formula, system, functional, remark, 0 K thermochemical limit for the reaction [eV]
the gas-phase ion-pair formation e⁻ + WF2Cl3 → WFCl3⁺ + F⁻ + e⁻, -, B2GP-PLYP-D3(BJ)//ωB97X-D3(BJ), not checked against measurements, 9.34
gas-phase dissociative electron attachment e⁻ + AsH2(NMe2) → AsH2⁻ + NMe2, -, CCSD(T)//ωB97X-D3(BJ), not checked against measurements, 1.08
gas-phase dissociative ionization e⁻ + Ru(cod) → Ru + cod⁺ + 2 e⁻, "cod: 1,5-cyclooctadiene", B2GP-PLYP-D3(BJ)//ωB97X-D3(BJ), not checked against measurements; an atom's spin-orbit lowering may be too small, 11.95
electron-attachment-induced cleavage of vapor-phase FeBr2 into neutral FeBr and the atomic bromine anion, -, ωB97M-V//ωB97X-D3(BJ), not checked against measurements; a ground state's spin is unsure, 0.89
the gas-phase ion-pair formation e⁻ + RhCp(C2H4)(CO) → Rh(C2H4)(CO)⁺ + Cp⁻ + e⁻, -, PBE0-D3(BJ)//ωB97X-D3(BJ), not checked against measurements; a ground state's spin is unsure, 9.07
the gas-phase dissociative electron attachment e⁻ + SbO2F → SbO2 + F⁻, -, PBE0-D3(BJ)//ωB97X-D3(BJ), not checked against measurements, 0.29
"dissociative (e,2e) reaction of gas-phase MoO(OH) leading to neutral Mo(OH) and the O⁺ ion", -, r2SCAN-D4//ωB97X-D3(BJ), not checked against measurements, 20.37
EI fragmentation pathway PtI + e⁻ → Pt⁺ + I + 2e⁻ (gas phase), -, ωB97M-V//ωB97X-D3(BJ), "not checked against measurements; includes a large, rough spin-orbit shift", 11.17